| formula | space group | system | functional | remark | result |
|---|---|---|---|---|---|
| WO3 | P21/c | As on O's site, on the 4e site with 2 W neighbours at a mean 1.91 Å | HSE06 | this charge state isn't settled | minimum As–O interatomic distance in charge state +5 1.83 Å; off-center displacement of As (charge state +5) 2.55 Å |
| monoclinic ZrO2 | P21/c | As on O's site, on the 4e site with 3 Zr + 1 O neighbours at a mean 2.21 Å | HSE06 | - | minimum As–O interatomic distance in charge state +5 1.77 Å; off-center displacement of As (charge state +5) 1.78 Å; minimum As–O interatomic distance in charge state +3 1.80 Å; off-center displacement of As (charge state +3) 1.36 Å; minimum As–O interatomic distance in charge state +1 1.97 Å; off-center displacement of As (charge state +1) 1.40 Å |
| ZnInGaO4 (IGZO) | R3m | As_i defect | DD-RSH-CAM | this charge state isn't settled | minimum As–O interatomic distance in charge state +3 1.77 Å; minimum As–O interatomic distance in charge state +1 1.80 Å |
| HfO2 | P42/nmc | interstitial As | HSE06 | this charge state isn't settled | minimum As–O interatomic distance in charge state +5 1.67 Å; minimum As–O interatomic distance in charge state +4 1.75 Å; minimum As–O interatomic distance in charge state +3 1.75 Å; minimum As–O interatomic distance in charge state -1 1.84 Å; minimum As–Hf interatomic distance in charge state -3 2.58 Å |